DFT results

compound & space group & method & energy of formation [eV/atom] \\
\hline
monoclinic InGa7Al24N32 & Cm & r²SCANh & -1.38 \\